First-principles data

We ran PBEsol on ordered HgS0.6Se0.4 in C2 (remark: doubtful: the k-points may have missed a band edge, or a crossing of bands) and found that its calculated occupied-unoccupied gap is 0.017 eV.
When a neutral Tl-on-Ba antisite in Ba2TlPCl2 in P-6m2 (24-atom cell) is calculated with PBEsol, the calculated occupied-unoccupied gap is 0.122 eV.